{"formula": "hexagonal GaN", "case": "manganese–indium defect pair (Mn_Ga–In_Ga), charge -1, spin 5/2, about Cs symmetry, nucleus: Ga with 4 N at 1.89 to 1.96 Å, 3.24 Å from the atom with the most spin, mean of 2 alike", "xc": "r2SCAN on HSE06 geometries", "remark": "the isotropic part lacks core polarization; in a test radical the isotropic part was over 25% off the all-electron value", "isotropic ⁶⁹Ga hyperfine coupling a [MHz]": 12.6, "axial ⁶⁹Ga hyperfine coupling b (A∥ = a + 2b) [MHz]": 0.58}
{"formula": "zinc-blende AsGa", "case": "vanadium dopant on a gallium site, charge -1, spin 3/2, about C3v symmetry, nucleus: Ga with 4 As at 2.44 to 2.47 Å, 3.98 Å from the atom with the most spin, mean of 6 alike", "xc": "PBEsol on HSE06 geometries", "remark": "the isotropic part lacks core polarization", "isotropic ⁶⁹Ga hyperfine coupling a [MHz]": 48.7, "axial ⁶⁹Ga hyperfine coupling b (A∥ = a + 2b) [MHz]": 0.54}
{"formula": "beta-Ga2O3", "sg": "C2/m", "case": "titanium–germanium defect pair (Ti_Ga–Ge_Ga), charge +1, spin 1/2, on the Ga site with 4 O at a mean 1.84 Å and the Ga site with 6 O at a mean 2.00 Å, about C1 symmetry, nucleus: Ga with 6 O at 1.93 to 2.07 Å, 3.05 Å from the atom with the most spin", "xc": "PBEsol on HSE06 geometries", "remark": "rough, as it's sensitive to the k-mesh; the isotropic part lacks core polarization", "isotropic ⁶⁹Ga hyperfine coupling a [MHz]": 304, "axial ⁶⁹Ga hyperfine coupling b (A∥ = a + 2b) [MHz]": 1.23}